First-principles data

We ran HSE06 on r²SCAN geometries on an In atom (bonded to 6 O at 2.11 to 2.25 Å) in amorphous In-Ga-Zn oxide (In:Ga:Zn = 2:1:1) (defect-free, quenched sample 8) (remark: such values missed their lab check, which had only other elements; a learned potential made the glass) and found that its ¹¹⁵In C_Q is 106 MHz.